DFT results

## Hf5Ru4Co(110) (P4/mmm), 9.1 Å thick
hybrid DFT (HSE06) results
density of states within about 0.2 eV of the Fermi energy: 0.408 states/eV per atom